Computed values

Task: estimate the DFT-HSE06 result for the (11-20) surface of BaPdZn2 [R3m] (8.8 Å film).
Answer: average DOS within approximately ±0.2 eV of the Fermi level 0.501 states/eV per atom

Task: estimate the PET-OMat-S (machine-learned potential) result for Rh2Zn4GeSi [P-6m2, no. 187].
Answer: frequency of the lowest Γ-point optical mode (negative values denote imaginary frequencies) 75.40 cm⁻¹

Task: estimate the DFT-r2SCAN result for the (010) surface of CuP4 [P2_1/c, no. 14] (7.3 Å film).
Answer: mean nearest-neighbour distance 2.235 Å, film thickness (nucleus to nucleus) 6.464 Å and closest atom–atom distance 2.190 Å

Q: What does vdW-DF2 give for a neutral Ba vacancy (site 1 of 2) in Ba3Ti2MnO9 [P-3m1] (45-atom cell, from the pure elements) (remark: doubtful: it includes the strain energy of another functional's geometry)?
A: The defect formation enthalpy ΔHf is 8.09 eV.

Task: estimate the SCAN+rVV10 result for Au substituting for Cu in MgAgCu [P4/nmm] (1 in 8).
Answer: average DOS within approximately ±0.4 eV of the Fermi level 0.290 states/eV per atom

Task: estimate the DFT-PBEsol result for the (100) surface of Sc4FeCo3 [I4/mmm, no. 139] (6.5 Å film).
Answer: total magnetic moment per atom 0.22 μB per atom

Task: estimate the DFT-PBEsol result for the (010) surface of SmOF [Pnma] (7.4 Å film).
Answer: total magnetic moment per atom 1.67 μB per atom

Task: estimate the r2SCAN+D3(BJ) result for a 2D slab of HfTe2 [R-3m, no. 166] (3 layers).
Answer: energy of cleavage 0.33 J/m²

Q: What does MACE-MPA-0 (machine-learned potential) give for Hf3NbPt4Ge4 [Pm, no. 6]?
A: The bulk modulus is 193 GPa.

Q: What does PET-MAD-S 1.6 (machine-learned potential) give for neutral Cu at an interstitial site (Cu_i) in SnSi7 [P2_1/m, no. 11] (32-atom cell, Si-rich)?
A: The defect formation enthalpy ΔHf is 1.47 eV.

Q: What does DFT-r2SCAN give for Sr3IrO6 [R-3, no. 148] (remark: not the ground state; doubtful: two programs disagree under PBEsol)?
A: The max. atomic spin moment ms is 1.407 μB.

Task: estimate the DFT-HSE06 result for a neutral Ga-on-P antisite defect (GaP) (site 2 of 2) in GaAl6P4As3 [Imm2, no. 44] (28-atom cell) (remark: doubtful: the moment doesn't fit the electron count, so bands are partly filled on this k-mesh).
Answer: calculated widest DOS gap near the Fermi level EF 0.219 eV, calculated occupied-unoccupied gap 0.000 eV, net μ_spin per cell 1.5 μB and max. atomic spin moment ms 0.271 μB